Simulation summary

Compound & Space group & Case & Functional & Result \\
\hline
BBe$_{2}$H$_{3}$O$_{5}$ & #1 & two-dimensional (2D) nanosheet, layer count 2 & r2SCAN+D3(BJ) & height between the outermost atoms 10.59 Å; mean spacing of the layers 5.283 Å \\
SiS2 & - & Ga substituting for Si in a sheet, 6.25% Ga & r2SCAN & height between the outermost atoms 2.694 Å; mean distance from the doped site to its 6 nearest neighbours 2.419 Å; change in area per atom 0.307 % \\
SnPtO4 & - & neutral Sn vacancy in a sheet, 36-atom cell & HSE06 & height between the outermost atoms 2.079 Å; mean outward shift of the defect site's first shell of neighbours 0.187 Å; largest shift of a host atom 0.289 Å \\
PdCo2Ta4Se12 & - & neutral Co-on-Se antisite (site 3 of 6) in a sheet, 38-atom cell & PBEsol & height between the outermost atoms 5.286 Å; mean outward shift of the defect site's first shell of neighbours 0.007 Å; largest shift of a host atom 0.445 Å \\
AuHS & #39 & two-dimensional (2D) nanosheet, layer count 3 & HSE06+D3 & height between the outermost atoms 13.91 Å; mean spacing of the layers 5.048 Å \\
Sn3S2Se4 & - & neutral Se-on-Sn antisite (next to 4 S and 2 Se) in a sheet, 27-atom cell & PBEsol & height between the outermost atoms 3.257 Å; mean outward shift of the defect site's first shell of neighbours -0.037 Å; largest shift of a host atom 0.044 Å \\
ClHSZr & #160 & two-dimensional (2D) nanosheet, 1-layer-thick film & HSE06+D3 & height between the outermost atoms 3.375 Å; lattice constant a 3.488 Å \\
GeTe & - & neutral Ge-on-Te antisite in a sheet, 36-atom cell & r2SCAN & height between the outermost atoms 4.876 Å; mean outward shift of the defect site's first shell of neighbours -0.231 Å; largest shift of a host atom 0.233 Å \\
Ga$_{2}$In$_{2}$Se$_{3}$Te & - & neutral Va$_{Se}$ center (site 2 of 3) in a sheet, cell size N$_{atoms}$ = 32 & r2SCAN & height between the outermost atoms 5.405 Å; mean outward shift of the defect site's first shell of neighbours -0.301 Å; largest shift of a host atom 0.448 Å \\
zirconium monochloride & - & neutral Cl$_{Zr}$ center in a sheet, cell size N$_{atoms}$ = 36 & r2SCAN & height between the outermost atoms 6.208 Å; mean outward shift of the defect site's first shell of neighbours -0.045 Å; largest shift of a host atom 0.169 Å \\
CoCuH$_{6}$K$_{2}$ & - & (11$\bar{2}$0) surface slab, ~11 Å thick, indexed on the ordered crystal's axes, outermost H replaced by Cl & PBEsol & height between the outermost atoms 11.82 Å; distance from a replaced site to the nearest atom of the rest of the film 2.301 Å \\
Hf$_{2}$SSe$_{5}$Ta & - & neutral Va$_{Hf}$ center (next to 2 S and 4 Se) in a sheet, cell size N$_{atoms}$ = 27 & r2SCAN & height between the outermost atoms 3.196 Å; mean outward shift of the defect site's first shell of neighbours 0.042 Å; largest shift of a host atom 0.214 Å \\
PtTeCl2 & - & neutral Pt vacancy in a sheet, 32-atom cell & r2SCAN & height between the outermost atoms 6.646 Å; mean outward shift of the defect site's first shell of neighbours 0.022 Å; largest shift of a host atom 0.874 Å \\
Ge$_{2}$PtS$_{2}$Te$_{2}$ & - & neutral Ge$_{Pt}$ center in a sheet, cell size N$_{atoms}$ = 35 & r2SCAN & height between the outermost atoms 6.091 Å; mean outward shift of the defect site's first shell of neighbours 0.083 Å; largest shift of a host atom 0.110 Å \\
gallium trifluoride & - & (10$\bar{1}$0) surface slab, thickness of about 7 Å, with substitution of the outermost F by H & PBEsol & height between the outermost atoms 8.134 Å; distance from a replaced site to the nearest atom of the rest of the film 1.516 Å \\
InSe$_{3}$Sn & - & neutral Sn$_{Se}$ center in a sheet, cell size N$_{atoms}$ = 30 & r2SCAN & height between the outermost atoms 4.641 Å; mean outward shift of the defect site's first shell of neighbours 0.197 Å; largest shift of a host atom 0.975 Å \\
Se$_{3}$V$_{2}$ & - & neutral Va$_{Se}$ center (site 1 of 3) in a sheet, cell size N$_{atoms}$ = 30 & r2SCAN & height between the outermost atoms 4.420 Å; mean outward shift of the defect site's first shell of neighbours -0.028 Å; largest shift of a host atom 0.157 Å \\
Ga$_{2}$In$_{2}$S$_{3}$Se & - & Ge$_{Ga}$ center (next to 1 In and 3 S) in a sheet, x_Ge = 12.5% & r2SCAN & height between the outermost atoms 5.002 Å; mean distance from the doped site to its 4 nearest neighbours 2.505 Å; change in area per atom 1.206 % \\
Tl2HSBr & - & (100) film, about 12 Å thick (on the ordered crystal's own axes), with K for the outermost Tl & PBEsol & height between the outermost atoms 10.65 Å; distance from a replaced site to the nearest atom of the rest of the film 3.122 Å \\